DFT results

Crystal; Space group; Functional; Bulk elastic modulus [GPa]
SnPbC2Si8; P1; SevenNet-l3i5 (machine-learned potential); 80
Zr4Ta3TiGe4; I-42m; HSE06; 157
FrLuS2; P63/mmc; PBEsol; 48
YAg2Si2; I4/mmm; HSE06; 102
GaInAl2O6; P-3m1; SevenNet-l3i5 (machine-learned potential); 191
Y2TaVO8; I-4m2; PET-OMAD-S (machine-learned potential); 134
ZnCdP4; Pc; PBEsol; 69
LaCu2Zn2; I4/mmm; HSE06; 72
HfRuCoGa; F-43m; PBEsol; 208
Ta2VCo2Ni; C2/m; PBEsol; 253
Zr2PdN; R-3m; PET-OMat-S (machine-learned potential); 153
Cd2Zn3S2Te3; R3m; Stillinger-Weber (force field); 64
Ag2FeInO4; C2/m; MACE-MPA-0 (machine-learned potential); 115
MgZnSeTe; R3m; SevenNet-l3i5 (machine-learned potential); 44
KRb4CuO2Se; P4/mmm; PBEsol; 24
NbGe2; I4/mmm; LDA; 164